Computed values

ωB97M-V//PBE0-D3(BJ) run on the gas-phase reaction Si(NCO)4 + H2O → Si(NCO)3(OH) + HNCO (remark: not checked against measurements; the barrier from the reactants' complex may be much higher) finished: enthalpy of activation, ΔH‡, at T = 298 K for a single step, with separated reactants as the zero of enthalpy = 103.3 kJ/mol, Gibbs free energy of activation at 298 K and 1 bar (one step, relative to separated reactants) = 150 kJ/mol, Gibbs free energy of activation at 500 K and 1 bar (one step, relative to separated reactants) = 182 kJ/mol, Gibbs free energy of activation at 700 K and 1 bar (one step, relative to separated reactants) = 213 kJ/mol
ωB97M-V//ωB97X-D3(BJ) run on gas-phase activation of NH3 by Ir(Me-amd)(CO) to give the oxidative addition product IrH(Me-amd)(NH2)(CO), Me-amd: N,N'-dimethylacetamidinate (remark: this method missed its lab check on activation energies) finished: ΔH‡(298 K) relative to separated reactants on the singlet surface = -48.4 kJ/mol
ωB97M-V//ωB97X-D3(BJ) run on oxidative addition Co(CO)3(g) + NH3(g) → CoH(NH2)(CO)3(g) (remark: this method missed its lab check on activation energies) finished: H(TS) − H(separated reactants) at 298 K on the doublet (S = 1/2) surface = 91.3 kJ/mol
PBE0-D3(BJ)//ωB97X-D3(BJ) run on gas-phase insertion Pt(CH3)2(cod) + SiCl2 → Pt(SiCl2CH3)(CH3)(cod), cod: 1,5-cyclooctadiene (remark: the same calculation in ωB97M-V missed its lab check on activation energies) finished: ΔH‡(298 K) relative to separated reactants on the singlet surface = -69.6 kJ/mol
ωB97M(2)//PBE0-D3(BJ) run on gas-phase reaction Ni(MeCp)2 + HF → Ni(MeCp)F + MeCpH (remark: not checked against measurements; far from the other functionals; the barrier from the reactants' complex may be much higher) finished: enthalpy of activation, ΔH‡, at T = 298 K for a single step, with separated reactants as the zero of enthalpy = 93.9 kJ/mol
CCSD(T)//ωB97X-D3(BJ) run on SiH2(CH3)2 + OH → SiH(CH3)2 + H2O (abstraction, gas phase) (remark: the same calculation in ωB97M-V missed its lab check on activation energies) finished: H(TS) − H(separated reactants) at 298 K on the doublet (S = 1/2) surface = -6.6 kJ/mol
PBE0-D3(BJ) run on gas-phase reaction Ta(OEt)5 + H2O → Ta(OH)(OEt)4 + EtOH (remark: not checked against measurements; the saddle lies below the separated products; the reactants first form a complex; the barrier from the reactants' complex may be much higher) finished: enthalpy of activation, ΔH‡, at T = 298 K for a single step, with separated reactants as the zero of enthalpy = -18.4 kJ/mol, ΔS‡ (298 K, 1 bar), one step, relative to separated reactants = -169 J/(mol K)
CCSD(T)//ωB97X-D3(BJ) run on gas-phase reaction of CuI with CH3 to give atomic copper and CH3I (remark: the same calculation in ωB97M-V missed its lab check on activation energies; the saddle lies below the separated products; its basis overbinds saddles with such heavy atoms, so the barrier is probably too low) finished: H(TS) − H(separated reactants) at 298 K on the doublet (S = 1/2) surface = 27.0 kJ/mol
RPBE//PBE0-D3(BJ) run on gas-phase reaction Ti(CH3CH(CH3)O)4 → TiH(CH3CH(CH3)O)3 + CH3C(CH3)O (remark: the same calculation in ωB97M-V missed its lab check on main-group barriers) finished: ΔH‡ at 298 K for one step = 179.1 kJ/mol
r²SCAN-D4//ωB97X-D3(BJ) run on the gas-phase silylation Ti(CH3)Cl3 + SiH4 → Ti(SiH3)(CH3)Cl2 + HCl (remark: not checked against measurements; the saddle lies below the separated products) finished: ΔH‡(298 K) relative to separated reactants on the singlet surface = 182.2 kJ/mol
r²SCAN-D4//ωB97X-D3(BJ) run on gas-phase reaction HfCp2Cl2 + SiF(OH)(OSiH3)2 → Hf(OSiF(OSiH3)2)CpCl2 + CpH, second reactant: a molecular model of a silanol beside a fluoride; surface modeled: silica (remark: not checked against measurements) finished: ΔH‡(298 K) relative to separated reactants on the singlet surface = 24.2 kJ/mol
PBE0-D3(BJ) run on gas-phase reaction GeH3Cl → GeH2 + HCl (remark: not checked against measurements; the saddle lies below the separated products) finished: enthalpy of activation, ΔH‡, at T = 298 K for one step = 214.1 kJ/mol, activation entropy ΔS‡ at T = 298 K and p = 1 bar for a single step = 16 J/(mol K)
CCSD(T)//PBE0-D3(BJ) run on gas-phase reaction PH2(NHMe) → PH + MeNH2 (remark: not checked against measurements; the products need a change of spin) finished: enthalpy of activation, ΔH‡, at T = 298 K for one step = 230.5 kJ/mol
PBE0-D3(BJ)//ωB97X-D3(BJ) run on gas-phase reaction MoOCl4 + C6H5OH → MoO(OC6H5)Cl3 + HCl, second reactant: a molecular model of a phenolic hydroxyl; surface modeled: an oxidised carbon mask, or a resist (remark: not checked against measurements) finished: ΔH‡(298 K) relative to separated reactants on the singlet surface = 6.5 kJ/mol
PBE0-D3(BJ)//ωB97X-D3(BJ) run on gas-phase reaction MoOF4 + Si(CH3)(OSiH3)3 → Mo(OSi(OSiH3)3)(CH3)F4, second reactant: a molecular model of a methyl; surface modeled: a low-k organosilicate (remark: not checked against measurements) finished: ΔH‡(298 K) relative to separated reactants on the singlet surface = 201.4 kJ/mol
PW6B95-D3(BJ)//ωB97X-D3(BJ) run on the gas-phase oxidative addition IrCl(CO)3 + H2O → IrH(OH)Cl(CO)3 (remark: the same calculation in ωB97M-V missed its lab check on activation energies) finished: ΔH‡(298 K) relative to separated reactants on the singlet surface = 190.9 kJ/mol